Relaxed structures from a DFT study of interstitial O near the interface of orthorhombic Hf0.5Zr0.5O2(100) on amorphous Al2O3

They can include metastable forms and reference structures, such as a clean host or a free molecule. Learned potentials proposed many of the starting structures, and made any amorphous part.

A periodic cell (Al54Hf25O182Zr25), relaxed in r2SCAN:
286
Lattice="11.3069 0 0 0.0483 11.343 0 0 0 24.4208" pbc="T T T"
O 6.202 1.593 0.088
O 7.111 3.969 0.055
O 3.618 8.19 0.104
O 7.506 8.717 0.12
O 4.487 10.78 0.09
O 1.391 3.416 0.167
O 4.693 4.487 0.22
O 8.621 6.129 0.154
O 10.077 10.094 0.371
O 8.965 2.175 0.471
O 11.128 6.458 0.515
O 1.81 10.992 0.523
Zr 6.427 11.092 0.938
Zr 1.914 1.655 1.139
Zr 8.869 4.26 1.146
Zr 4.141 6.393 1.051
Zr 11.1 8.335 1.222
Hf 1.076 5.073 1.417
Hf 9.873 0.623 1.54
Hf 5.545 3.041 1.455
Hf 7.545 7.219 1.5
Hf 3.252 9.735 1.457
O 3.792 1.819 1.797
O 8.175 10.949 1.959
O 10.655 4.028 2.063
O 1.552 8.586 2.056
O 5.934 6.16 2.227
O 9.447 7.92 2.409
O 0.416 1.133 2.492
O 2.803 5.632 2.523
O 5.094 10.206 2.462
O 7.317 3.405 2.562
O 6.072 1.21 2.693
O 3.871 7.993 2.723
O 1.636 3.39 2.777
O 8.374 5.672 2.788
O 10.585 10.265 2.842
O 0.381 6.388 3.101
O 7.101 8.537 3.104
O 2.649 10.932 3.118
O 9.396 1.757 3.209
O 4.883 3.929 3.215
Zr 4.36 0.634 3.719
Zr 8.817 9.653 3.705
Zr 11.154 2.885 3.78
Zr 2.121 7.42 3.785
Zr 6.598 5.122 3.864
Hf 7.562 1.837 4.071
Hf 3.077 4.077 4.109
Hf 9.887 6.362 4.072
Hf 5.333 8.647 4.083
Hf 0.81 10.89 4.092
O 3.173 2.01 4.615
O 0.947 8.85 4.635
O 7.721 11.108 4.614
O 10.003 4.328 4.656
O 5.447 6.606 4.695
O 0.152 1.268 5.13
O 2.417 5.814 5.128
O 9.221 8.087 5.085
O 4.693 10.38 5.115
O 6.945 3.523 5.195
O 5.805 1.293 5.355
O 1.312 3.542 5.401
O 8.101 5.823 5.38
O 3.561 8.115 5.374
O 10.368 10.361 5.418
O 8.846 2.007 5.829
O 4.352 4.274 5.833
O 11.131 6.551 5.809
O 6.629 8.836 5.8
O 2.09 11.065 5.831
Zr 1.959 1.776 6.404
Zr 8.757 4.075 6.418
Zr 4.235 6.35 6.408
Zr 11.016 8.62 6.398
Zr 6.52 10.892 6.383
Hf 9.992 0.6 6.72
Hf 5.511 2.862 6.741
Hf 0.968 5.131 6.723
Hf 7.771 7.41 6.713
Hf 3.265 9.681 6.735
O 3.8 1.692 7.282
O 10.59 3.965 7.302
O 6.092 6.236 7.253
O 1.549 8.553 7.281
O 8.335 10.794 7.293
O 0.469 1.089 7.742
O 2.742 5.635 7.713
O 7.284 3.387 7.791
O 9.536 7.93 7.759
O 5.06 10.179 7.789
O 6.169 1.129 8.01
O 1.62 3.364 8.042
O 8.456 5.656 7.996
O 3.913 7.935 8
O 10.672 10.182 8.022
O 9.42 1.733 8.487
O 4.911 3.964 8.464
O 0.383 6.27 8.452
O 7.175 8.495 8.452
O 2.695 10.781 8.495
Zr 4.404 0.555 9.029
Zr 6.625 5.143 9.024
Zr 2.133 7.372 9.014
Zr 11.13 2.839 9.06
Zr 8.868 9.692 9.074
Hf 3.107 4.006 9.348
Hf 0.837 10.81 9.304
Hf 7.622 1.83 9.411
Hf 9.894 6.372 9.355
Hf 5.395 8.565 9.403
O 5.385 6.53 9.828
O 3.22 1.954 9.924
O 0.943 8.796 9.915
O 10.073 4.341 9.997
O 7.731 11.149 9.952
O 2.439 5.719 10.238
O 0.215 1.175 10.327
O 6.965 3.545 10.406
O 9.303 8.093 10.413
O 4.753 10.309 10.507
O 8.067 5.853 10.557
O 10.32 10.421 10.622
O 5.759 1.299 10.654
O 1.329 3.462 10.717
O 3.534 8.047 10.672
O 6.788 8.866 11.012
O 4.374 4.235 11.122
O 8.895 2.005 11.162
O 11.117 6.586 11.184
O 2.136 10.907 11.191
Zr 1.935 1.547 11.546
Zr 4.108 6.261 11.647
Zr 8.656 4.149 11.675
Zr 11.069 8.742 11.651
Zr 6.539 10.839 11.695
Hf 0.813 5.036 11.89
Hf 7.887 7.398 11.969
Hf 5.429 2.75 12.073
Hf 3.409 9.532 12.122
Hf 10.045 0.611 12.172
O 5.917 6.808 12.36
O 10.473 4.095 12.676
O 2.333 5.969 12.709
O 8.462 10.672 12.691
O 3.491 2.011 12.768
O 1.513 8.539 12.795
O 0.43 1.634 12.931
O 7.124 3.383 12.984
O 8.344 5.701 13.123
O 9.678 8.076 13.122
O 11.125 10.354 13.108
O 6.133 0.935 13.166
O 5.213 9.811 13.196
O 3.831 7.706 13.445
O 4.39 4.196 13.584
O 7.388 8.258 13.825
O 9.467 1.95 13.911
O 1.4 3.902 13.899
Al 5.639 7.782 13.91
O 2.869 10.45 13.899
Al 11.021 2.954 13.976
Al 2.113 7.168 14.053
Al 8.673 9.507 14.074
Al 2.885 2.871 14.209
Al 1.2 9.915 14.198
Al 7.959 2.712 14.367
O 0.312 6.375 14.477
Al 10.173 7.347 14.734
Al 6.388 0.344 14.805
Al 7.703 5.714 14.771
O 5.959 6.078 14.84
O 4.488 3.428 14.916
Al 4.213 9.959 15.01
O 7.757 10.55 15.24
Al 4.475 5.22 15.263
O 2.759 5.821 15.345
O 1.598 8.427 15.295
O 8.138 4.118 15.432
Al 0.98 4.974 15.412
O 10.023 9.042 15.387
O 7.024 1.798 15.481
O 2.13 2.041 15.457
O 5.263 8.525 15.5
O 10.837 3.858 15.609
O 0.74 10.942 15.64
O 8.921 6.606 15.744
O 5.006 0.007 15.787
Al 1.584 0.873 16.523
O 3.23 9.97 16.531
Al 10.976 9.947 16.591
Al 9.403 3.963 16.691
Al 8.177 10.318 16.941
O 4.441 5.021 17.032
Al 6.114 8.158 17.011
Al 2.201 8.673 16.956
Al 7.317 2.008 17.176
O 1.167 5.261 17.239
O 9.068 2.317 17.326
O 7.848 8.643 17.322
O 9.779 10.887 17.431
Al 2.905 5.712 17.539
O 6.67 6.476 17.452
Al 4.33 11.042 17.483
O 7.262 0.31 17.729
Al 8.56 6.897 17.663
O 2.778 0.693 17.837
O 0.417 1.351 17.783
O 3.076 7.432 17.8
O 0.709 9.2 17.821
O 6.422 3.246 17.87
Al 5.944 4.89 17.934
O 5.341 9.45 17.92
O 9.016 5.09 17.997
Al 10.056 1.154 18.288
O 10.321 7.192 18.251
Al 0.196 5.886 18.599
O 5.042 0.32 19.01
Al 1.626 1.121 19.171
O 3.093 5.393 19.348
Al 11.339 8.368 19.309
Al 6.878 0.137 19.442
O 1.198 7.031 19.497
Al 5 9.257 19.608
O 1.674 2.882 19.736
O 5.85 4.96 19.696
O 7.982 6.827 19.733
O 10.2 2.167 19.798
O 10.853 4.78 19.803
Al 3.045 7.286 19.789
O 8.817 0.226 19.924
O 4.994 7.516 19.873
O 3.222 9.24 19.857
Al 9.038 5.163 19.968
O 0.52 11.213 19.993
O 9.817 8.93 20.146
O 4.445 2.855 20.335
O 8.104 3.733 20.317
Al 3.052 3.909 20.256
O 6.436 10.046 20.346
Al 4.421 1.102 20.448
O 6.819 1.648 20.355
Al 0.09 3.244 20.423
Al 6.302 6.486 20.35
O 2.743 0.58 20.509
Al 6.266 3.396 20.488
Al 8.602 2.02 20.628
Al 10.246 10.616 20.662
Al 2.044 10.275 20.754
O 0.817 8.968 20.978
Al 8.9 7.717 21.152
O 9.307 6.01 21.584
O 3.025 7.202 21.807
O 2.521 4.315 21.949
O 4.997 0.315 21.958
O 7.733 8.724 22.046
O 0.225 2.78 22.128
O 6.403 6.272 22.088
Al 6.322 10.319 22.098
O 6.231 3.523 22.295
O 8.741 2.074 22.394
O 0.462 6.364 22.442
Al 0.272 8.123 22.407
O 2.773 10.129 22.423
O 10.275 10.601 22.411
O 5.289 8.918 22.549
Al 2.125 5.922 22.648
Al 3.584 8.583 22.803
Al 1.799 2.998 22.923
O 9.867 8.012 22.903
Al 3.647 0.16 23.113
Al 6.577 7.801 23.118
Al 10.056 6.011 23.298
O 2.74 1.619 23.394
Al 7.302 2.493 23.404
Al 10.189 2.477 23.413
Al 6.051 4.987 23.408
Al 8.843 9.603 23.406
O 7.437 10.895 23.372
O 10.034 4.231 23.774
O 0.817 8.952 23.824
Al 0.25 10.694 23.815
O 11.149 1.112 24.231
O 5.922 6.7 24.343
O 2.414 5.85 24.376

A periodic cell (Al54Hf25O182Zr25), relaxed in r2SCAN:
286
Lattice="11.3069 0 0 0.0483 11.343 0 0 0 24.4208" pbc="T T T"
O 7.113 3.964 0.032
O 6.201 1.597 0.078
O 3.619 8.187 0.103
O 7.514 8.708 0.115
O 4.491 10.778 0.089
O 1.389 3.415 0.154
O 4.695 4.484 0.212
O 8.621 6.127 0.15
O 10.08 10.09 0.374
O 8.992 2.18 0.494
O 11.13 6.458 0.506
O 1.818 10.991 0.516
Zr 6.427 11.099 0.937
Zr 4.142 6.391 1.045
Zr 1.912 1.657 1.13
Zr 8.867 4.256 1.14
Zr 11.101 8.329 1.225
Hf 5.543 3.044 1.449
Hf 1.075 5.073 1.408
Hf 9.877 0.621 1.542
Hf 7.548 7.218 1.498
Hf 3.255 9.735 1.455
O 3.79 1.82 1.791
O 8.173 10.949 1.96
O 10.653 4.04 2.064
O 1.554 8.593 2.054
O 5.933 6.16 2.218
O 9.443 7.922 2.408
O 0.417 1.135 2.49
O 2.798 5.637 2.515
O 5.094 10.211 2.464
O 7.313 3.408 2.553
O 6.069 1.214 2.691
O 3.872 7.995 2.721
O 1.634 3.393 2.769
O 8.372 5.671 2.787
O 10.582 10.266 2.849
O 0.375 6.402 3.091
O 7.098 8.536 3.105
O 2.649 10.932 3.119
O 9.395 1.757 3.215
O 4.878 3.933 3.209
Zr 4.355 0.64 3.717
Zr 8.81 9.658 3.704
Zr 11.15 2.891 3.777
Zr 2.119 7.426 3.781
Zr 6.594 5.126 3.859
Hf 7.559 1.84 4.07
Hf 3.073 4.08 4.104
Hf 9.883 6.366 4.068
Hf 5.33 8.652 4.083
Hf 0.808 10.895 4.093
O 3.167 2.014 4.613
O 0.941 8.856 4.633
O 7.714 11.112 4.618
O 10 4.333 4.656
O 5.442 6.611 4.688
O 0.146 1.274 5.131
O 2.412 5.817 5.117
O 9.216 8.092 5.084
O 4.69 10.388 5.12
O 6.938 3.528 5.188
O 5.801 1.301 5.362
O 1.306 3.546 5.394
O 8.094 5.832 5.379
O 3.555 8.122 5.368
O 10.361 10.368 5.423
O 8.837 2.013 5.83
O 4.345 4.279 5.833
O 11.125 6.558 5.805
O 6.621 8.844 5.808
O 2.085 11.071 5.835
Zr 1.952 1.782 6.404
Zr 8.743 4.082 6.417
Zr 4.228 6.356 6.402
Zr 11.009 8.625 6.394
Zr 6.508 10.902 6.388
Hf 9.982 0.61 6.72
Hf 5.5 2.87 6.748
Hf 0.959 5.133 6.718
Hf 7.764 7.417 6.714
Hf 3.269 9.689 6.734
O 6.086 6.243 7.247
O 3.794 1.698 7.283
O 10.572 3.975 7.306
O 1.547 8.56 7.273
O 8.322 10.801 7.301
O 0.458 1.092 7.744
O 2.729 5.647 7.698
O 7.269 3.402 7.785
O 9.525 7.946 7.758
O 5.062 10.187 7.803
O 6.158 1.143 8.033
O 1.589 3.368 8.029
O 8.453 5.667 7.995
O 3.92 7.942 7.987
O 10.663 10.191 8.024
O 0.376 6.281 8.444
O 9.394 1.739 8.491
O 4.898 3.965 8.483
O 7.172 8.49 8.477
O 2.697 10.768 8.496
Zr 4.401 0.558 9.049
Zr 6.622 5.162 9.025
Zr 2.133 7.381 8.989
Zr 11.101 2.846 9.065
Zr 8.859 9.72 9.071
Hf 3.086 3.963 9.344
Hf 9.893 6.385 9.344
Hf 0.836 10.82 9.293
Hf 7.599 1.854 9.436
Hf 5.388 8.557 9.417
O 5.341 6.514 9.822
O 3.126 1.897 9.873
O 0.934 8.798 9.896
O 10.061 4.366 10.01
O 7.701 11.162 9.975
O 2.409 5.708 10.218
O 0.185 1.169 10.325
O 6.981 3.589 10.385
O 9.344 8.129 10.408
O 4.762 10.312 10.527
O 8.064 5.92 10.557
O 3.512 8.065 10.641
O 10.311 10.434 10.63
O 5.723 1.353 10.724
O 1.272 3.451 10.706
O 6.793 8.858 11.054
O 8.894 2.021 11.165
O 4.154 4.065 11.163
O 11.097 6.599 11.197
O 2.111 10.886 11.197
Zr 1.903 1.538 11.535
Zr 4.005 6.194 11.589
Zr 11.113 8.771 11.644
Zr 8.594 4.184 11.675
Zr 6.525 10.864 11.719
Hf 0.752 5.016 11.883
Hf 8.031 7.474 11.961
Hf 3.406 9.514 12.116
Hf 10.034 0.625 12.164
Hf 5.344 2.776 12.23
O 5.984 6.922 12.303
O 5.712 5.502 12.407
O 10.422 4.101 12.695
O 2.284 5.921 12.723
O 8.461 10.691 12.706
O 3.438 1.941 12.777
O 1.539 8.534 12.793
O 0.408 1.641 12.934
O 7.166 3.315 12.985
O 8.335 5.757 13.114
O 9.729 8.112 13.147
O 11.147 10.366 13.111
O 6.079 0.903 13.22
O 5.216 9.752 13.207
O 3.85 7.645 13.414
O 7.416 8.294 13.821
O 1.372 3.864 13.916
Al 5.644 7.877 13.936
O 2.886 10.452 13.898
O 9.468 1.926 13.959
Al 10.987 2.958 13.975
Al 2.122 7.154 14.052
Al 8.694 9.547 14.097
Al 2.904 2.888 14.191
O 4.434 3.775 14.151
Al 1.217 9.934 14.203
Al 7.976 2.721 14.397
O 0.318 6.381 14.501
Al 7.703 5.771 14.765
O 5.962 6.17 14.829
Al 10.203 7.381 14.771
Al 6.399 0.363 14.857
Al 4.209 9.994 15.032
Al 4.509 5.2 15.159
O 2.777 5.823 15.337
O 1.609 8.438 15.287
O 7.78 10.579 15.273
O 8.119 4.163 15.424
Al 0.978 4.96 15.407
O 10.044 9.084 15.414
O 7.001 1.84 15.512
O 5.262 8.574 15.522
O 2.343 2.11 15.564
O 10.821 3.864 15.612
O 0.782 10.993 15.64
O 5.013 0.019 15.824
O 8.931 6.636 15.753
Al 1.658 0.914 16.526
O 3.229 9.977 16.544
Al 11.02 9.995 16.601
Al 9.386 3.998 16.68
O 4.47 4.91 16.922
Al 6.114 8.164 17.022
Al 2.219 8.66 16.953
Al 8.208 10.323 16.97
Al 7.323 2.006 17.209
O 1.187 5.246 17.221
O 9.074 2.341 17.298
O 7.854 8.649 17.339
O 6.653 6.478 17.447
Al 2.946 5.678 17.453
O 9.811 10.919 17.452
Al 4.34 11.032 17.513
Al 8.561 6.905 17.686
O 7.29 0.311 17.759
O 0.462 1.396 17.76
O 3.112 7.401 17.759
O 0.726 9.193 17.815
O 2.793 0.67 17.875
O 6.44 3.232 17.938
Al 5.94 4.877 17.911
O 5.344 9.449 17.936
O 8.988 5.097 17.998
Al 10.104 1.21 18.229
O 10.342 7.17 18.255
Al 0.233 5.872 18.591
O 5.058 0.312 19.027
Al 1.638 1.111 19.185
O 3.123 5.364 19.282
Al 0.049 8.356 19.307
Al 6.895 0.124 19.474
O 1.23 7.022 19.482
Al 5 9.253 19.621
O 1.67 2.869 19.741
O 5.851 4.969 19.676
O 7.989 6.834 19.72
O 10.193 2.137 19.782
O 10.858 4.76 19.776
Al 3.069 7.26 19.752
O 3.22 9.227 19.836
O 4.997 7.509 19.865
O 8.775 0.194 20.01
Al 9.045 5.156 19.958
O 0.524 11.205 19.981
O 9.83 8.922 20.135
Al 3.053 3.904 20.232
O 4.444 2.852 20.315
O 8.118 3.721 20.313
Al 6.311 6.486 20.339
O 6.809 1.646 20.371
Al 0.081 3.225 20.415
Al 6.269 3.396 20.447
O 6.43 10.03 20.36
O 2.751 0.571 20.526
Al 4.431 1.101 20.457
Al 8.596 1.997 20.639
Al 2.052 10.26 20.75
Al 10.244 10.612 20.66
O 0.826 8.954 20.973
Al 8.911 7.716 21.146
O 9.319 6.007 21.568
O 3.043 7.185 21.796
O 2.516 4.31 21.927
O 5.002 0.314 21.969
O 7.746 8.724 22.045
O 0.213 2.771 22.12
O 6.421 6.274 22.075
Al 6.325 10.315 22.109
O 6.214 3.536 22.265
O 8.731 2.076 22.406
O 0.469 6.362 22.433
Al 0.278 8.121 22.408
O 2.783 10.111 22.418
O 10.292 10.588 22.41
Al 2.131 5.915 22.636
O 5.297 8.91 22.551
Al 3.594 8.566 22.798
Al 1.794 2.993 22.907
O 9.872 8.003 22.898
Al 3.642 0.151 23.111
Al 6.59 7.796 23.113
Al 10.06 6.009 23.291
O 2.736 1.615 23.385
Al 7.265 2.503 23.366
Al 10.183 2.475 23.422
Al 6.05 4.992 23.395
Al 8.85 9.598 23.406
O 7.441 10.89 23.381
O 10.037 4.232 23.77
O 0.82 8.947 23.828
Al 0.254 10.689 23.816
O 11.153 1.106 24.228
O 5.919 6.694 24.329
O 2.417 5.844 24.366

A periodic cell (Al54Hf25O182Zr25), relaxed in r2SCAN:
286
Lattice="11.3069 0 0 0.0483 11.343 0 0 0 24.4208" pbc="T T T"
O 7.106 3.963 0.038
O 6.198 1.596 0.085
O 3.61 8.186 0.111
O 7.509 8.706 0.12
O 4.479 10.778 0.092
O 1.383 3.411 0.162
O 4.689 4.485 0.215
O 8.616 6.128 0.164
O 10.069 10.087 0.376
O 8.975 2.183 0.494
O 11.124 6.457 0.516
O 1.806 10.99 0.517
Zr 6.419 11.098 0.933
Zr 4.137 6.392 1.046
Zr 1.907 1.651 1.134
Zr 8.857 4.263 1.146
Zr 11.091 8.328 1.225
Hf 1.07 5.075 1.412
Hf 9.865 0.627 1.54
Hf 5.539 3.049 1.452
Hf 7.54 7.226 1.505
Hf 3.246 9.739 1.457
O 3.784 1.831 1.792
O 8.162 10.956 1.963
O 10.645 4.046 2.064
O 1.54 8.606 2.06
O 5.92 6.181 2.228
O 9.435 7.934 2.423
O 0.404 1.152 2.491
O 2.788 5.654 2.525
O 5.085 10.222 2.465
O 7.303 3.425 2.56
O 6.062 1.228 2.698
O 3.858 8.013 2.731
O 1.625 3.41 2.779
O 8.36 5.685 2.801
O 10.571 10.283 2.848
O 0.363 6.416 3.103
O 7.09 8.549 3.117
O 2.635 10.958 3.11
O 9.384 1.77 3.216
O 4.869 3.951 3.211
Zr 4.343 0.663 3.714
Zr 8.799 9.68 3.707
Zr 11.135 2.915 3.777
Zr 2.102 7.449 3.786
Zr 6.58 5.151 3.868
Hf 7.549 1.864 4.073
Hf 3.063 4.108 4.105
Hf 9.867 6.398 4.078
Hf 5.317 8.677 4.084
Hf 0.792 10.925 4.086
O 3.161 2.044 4.608
O 0.929 8.885 4.64
O 7.699 11.131 4.622
O 9.984 4.361 4.654
O 5.428 6.636 4.696
O 0.133 1.305 5.128
O 2.402 5.847 5.133
O 9.2 8.125 5.105
O 4.677 10.415 5.111
O 6.932 3.558 5.192
O 5.794 1.331 5.37
O 1.3 3.579 5.4
O 8.083 5.87 5.399
O 3.541 8.152 5.373
O 10.346 10.401 5.416
O 8.825 2.046 5.832
O 4.34 4.318 5.836
O 11.11 6.59 5.818
O 6.601 8.869 5.83
O 2.071 11.113 5.821
Zr 1.944 1.822 6.401
Zr 8.744 4.114 6.418
Zr 4.217 6.39 6.405
Zr 10.992 8.663 6.394
Zr 6.502 10.931 6.389
Hf 9.982 0.647 6.717
Hf 5.494 2.91 6.741
Hf 0.952 5.167 6.726
Hf 7.745 7.451 6.744
Hf 3.237 9.734 6.72
O 3.783 1.755 7.264
O 10.579 3.984 7.284
O 6.075 6.282 7.257
O 1.522 8.607 7.278
O 8.312 10.844 7.311
O 0.457 1.141 7.74
O 2.722 5.688 7.726
O 7.267 3.438 7.782
O 9.509 7.992 7.799
O 5.02 10.245 7.775
O 6.151 1.183 8.041
O 8.441 5.71 8.018
O 3.88 7.989 7.982
O 10.659 10.246 8.004
O 1.611 3.423 8.052
O 9.405 1.767 8.495
O 4.899 4.002 8.49
O 0.339 6.288 8.457
O 7.136 8.557 8.534
O 2.677 10.837 8.491
Zr 4.383 0.652 9.04
Zr 6.623 5.173 9.038
Zr 2.069 7.416 9.015
Zr 11.122 2.885 9.058
Zr 8.884 9.748 9.072
Hf 5.283 8.653 9.336
Hf 0.825 10.848 9.299
Hf 7.609 1.876 9.416
Hf 3.087 4.073 9.367
Hf 9.868 6.42 9.388
O 5.346 6.579 9.784
O 3.191 2.025 9.919
O 0.812 8.828 9.864
O 10.043 4.367 9.956
O 7.684 11.151 9.991
O 0.204 1.217 10.327
O 2.406 5.767 10.267
O 7.018 3.601 10.375
O 9.215 8.15 10.485
O 4.784 10.509 10.472
O 8.084 5.858 10.598
O 3.287 8.152 10.604
O 10.303 10.466 10.627
O 1.329 3.512 10.739
O 5.752 1.459 10.756
O 8.866 2.002 11.171
O 4.37 4.342 11.19
O 11.11 6.617 11.207
O 2.139 10.927 11.183
O 6.706 8.893 11.272
O 5.324 8.492 11.437
Zr 1.91 1.576 11.538
Zr 4.213 6.434 11.595
Zr 8.704 4.125 11.684
Zr 11.079 8.777 11.666
Zr 6.568 11.095 11.776
Hf 0.911 5.115 11.918
Hf 7.976 7.292 12.08
Hf 3.523 9.63 12.097
Hf 10.044 0.618 12.198
Hf 5.382 2.94 12.187
O 6.054 6.483 12.495
O 10.553 4.094 12.599
O 3.504 1.985 12.72
O 2.491 5.977 12.75
O 8.472 10.667 12.709
O 1.539 8.541 12.798
O 0.433 1.627 12.966
O 7.111 3.62 12.997
O 11.148 10.365 13.111
O 6.511 1.227 13.244
O 8.562 5.709 13.199
O 9.686 8.1 13.156
O 3.952 7.817 13.427
O 5.343 10.318 13.368
O 9.411 1.987 13.834
O 7.363 8.227 13.845
Al 10.982 2.979 13.936
O 1.431 3.882 13.898
O 2.91 10.425 13.894
Al 2.185 7.192 14.048
Al 5.707 7.558 14.018
O 4.455 3.766 14.139
Al 8.661 9.485 14.096
Al 2.93 2.862 14.171
Al 1.24 9.895 14.185
Al 7.782 2.558 14.267
O 0.348 6.354 14.438
Al 10.181 7.3 14.741
Al 6.346 0.258 14.772
Al 7.754 5.569 14.774
O 6.001 5.971 14.93
Al 4.261 9.957 15.027
Al 4.498 5.094 15.25
O 1.632 8.408 15.294
O 7.772 10.52 15.265
O 8.116 3.979 15.41
Al 1.003 4.954 15.392
O 2.821 5.825 15.36
O 10.045 9.004 15.41
O 6.966 1.722 15.549
O 2.36 2.054 15.522
O 5.303 8.486 15.497
O 10.84 3.846 15.575
O 0.789 10.943 15.632
O 8.931 6.532 15.752
O 5.065 11.338 15.855
Al 1.661 0.877 16.507
O 3.261 9.924 16.536
Al 11.023 9.93 16.583
Al 9.389 3.904 16.655
O 4.442 4.814 16.994
Al 6.131 8.122 17.031
Al 2.238 8.626 16.96
Al 8.207 10.279 16.962
Al 7.331 1.948 17.206
O 1.191 5.224 17.213
O 9.09 2.267 17.31
O 7.87 8.594 17.326
O 9.822 10.859 17.444
Al 2.943 5.649 17.496
O 6.642 6.432 17.478
Al 4.351 11.003 17.507
O 0.468 1.366 17.747
Al 8.567 6.841 17.666
O 7.307 0.254 17.781
O 3.124 7.37 17.781
O 0.735 9.149 17.81
O 2.795 0.633 17.86
Al 5.951 4.821 17.938
O 5.36 9.408 17.934
O 6.468 3.181 17.968
O 9.002 5.032 17.977
Al 10.115 1.145 18.24
O 10.336 7.131 18.251
Al 0.226 5.838 18.587
O 5.058 0.268 19.035
Al 1.642 1.085 19.169
O 3.114 5.344 19.316
Al 0.045 8.321 19.3
Al 6.903 0.087 19.483
O 1.223 6.99 19.483
Al 5.004 9.227 19.619
O 1.676 2.842 19.743
O 5.847 4.931 19.697
O 7.994 6.788 19.722
O 10.205 2.097 19.787
O 10.86 4.731 19.779
Al 3.067 7.24 19.768
O 3.222 9.202 19.841
O 4.997 7.485 19.882
O 8.788 0.161 20.016
Al 9.047 5.12 19.956
O 0.524 11.175 19.965
O 9.831 8.887 20.137
Al 3.057 3.874 20.248
O 4.447 2.819 20.322
O 8.124 3.686 20.321
Al 6.312 6.455 20.339
O 6.815 1.606 20.389
Al 0.084 3.196 20.413
O 6.43 10 20.372
O 2.746 0.546 20.519
Al 4.428 1.07 20.453
Al 6.277 3.356 20.453
Al 8.606 1.962 20.641
Al 2.05 10.237 20.743
Al 10.252 10.576 20.659
O 0.824 8.933 20.972
Al 8.907 7.684 21.143
O 9.322 5.981 21.573
O 3.04 7.172 21.807
O 2.519 4.294 21.939
O 4.991 0.296 21.973
O 7.751 8.698 22.05
O 0.21 2.765 22.126
O 6.42 6.258 22.08
Al 6.313 10.306 22.114
O 6.217 3.517 22.272
O 8.734 2.058 22.411
O 0.468 6.35 22.443
Al 0.275 8.109 22.412
O 2.775 10.097 22.418
O 10.294 10.566 22.41
Al 2.129 5.901 22.641
O 5.295 8.899 22.564
Al 3.59 8.556 22.802
Al 1.786 2.985 22.916
O 9.872 7.984 22.911
Al 3.628 0.141 23.109
Al 6.588 7.782 23.113
Al 10.057 6.003 23.293
O 2.725 1.605 23.391
Al 7.274 2.494 23.376
Al 10.178 2.474 23.422
Al 6.044 4.98 23.392
Al 8.845 9.584 23.404
O 7.434 10.88 23.38
O 10.03 4.23 23.778
O 0.813 8.941 23.833
Al 0.243 10.683 23.817
O 11.139 1.102 24.231
O 5.915 6.688 24.334
O 2.413 5.839 24.373
